DFT results

Calculations on the 4H-SiC/a-TbO<sub>0.91</sub>N<sub>0.39</sub> interface with dielectric-dependent PBE0 (remark: a learned potential made the glass; 4f levels left out) yield a calculated insulator gap of 3.20 eV. With dielectric-dependent PBE0, we obtain for the 4H-SiC/a-Ti<sub>0.6</sub>La<sub>0.4</sub>O<sub>1.54</sub>N<sub>0.17</sub> interface (remark: a learned potential made the glass) a calculated insulator gap of 4.45 eV. With dielectric-dependent PBE0, we obtain for the 4H-SiC/a-La<sub>0.7</sub>Si<sub>0.3</sub>O<sub>1.65</sub> interface (remark: a learned potential made the glass) a calculated insulator gap of 6.04 eV. With dielectric-dependent PBE0, we obtain for amorphous Ti0.9Al0.1O1.42N0.35 on GaN (remark: a learned potential made the glass) a calculated insulator gap of 3.60 eV. Calculations on the GaN/a-Zn<sub>0.8</sub>B<sub>0.2</sub>O<sub>1.1</sub> interface with dielectric-dependent PBE0 (remark: a learned potential made the glass) yield a calculated insulator gap of 4.20 eV. With dielectric-dependent PBE0, we obtain for the 4H-SiC/a-Hf<sub>0.6</sub>Al<sub>0.4</sub>O<sub>1.8</sub> interface (remark: a learned potential made the glass) a calculated insulator gap of 6.58 eV. Calculations on the 4H-SiC/a-Zr<sub>0.7</sub>P<sub>0.3</sub>O<sub>2.15</sub> interface with dielectric-dependent PBE0 (remark: a learned potential made the glass) yield a calculated insulator gap of 6.62 eV. With dielectric-dependent PBE0, we obtain for the GaN/a-Si<sub>0.9</sub>Al<sub>0.1</sub>N<sub>1.3</sub> interface (remark: a learned potential made the glass) a calculated insulator gap of 4.74 eV. With dielectric-dependent PBE0, we obtain for amorphous Hf0.7Sc0.3O1.85 on GaN (remark: a learned potential made the glass) a calculated insulator gap of 6.21 eV. Calculations on the GaN/a-Ti<sub>0.7</sub>Si<sub>0.3</sub>O<sub>2</sub> interface with dielectric-dependent PBE0 (remark: a learned potential made the glass) yield a calculated insulator gap of 5.90 eV. Calculations on the 4H-SiC/a-Zn<sub>0.8</sub>Si<sub>0.2</sub>O<sub>1.2</sub> interface with dielectric-dependent PBE0 (remark: a learned potential made the glass) yield a calculated insulator gap of 4.40 eV. Calculations on the 4H-SiC/a-Ba<sub>2</sub>La<sub>2</sub>O<sub>5</sub> interface with dielectric-dependent PBE0 (remark: a learned potential made the glass) yield a calculated insulator gap of 4.25 eV. Calculations on the 4H-SiC/a-Al<sub>0.5</sub>Sc<sub>0.5</sub>O<sub>1.29</sub>N<sub>0.14</sub> interface with dielectric-dependent PBE0 (remark: a learned potential made the glass) yield a calculated insulator gap of 5.75 eV. Calculations on amorphous Si0.6Sr0.4O0.97N0.42 on GaN with dielectric-dependent PBE0 (remark: a learned potential made the glass) yield a calculated insulator gap of 5.83 eV. With dielectric-dependent PBE0, we obtain for amorphous Al0.9B0.1O0.33N0.78 on GaN (remark: a learned potential made the glass) a calculated insulator gap of 4.51 eV. With dielectric-dependent PBE0, we obtain for the GaN/a-In<sub>2</sub>O<sub>3</sub> interface (remark: a learned potential made the glass) a calculated insulator gap of 2.35 eV.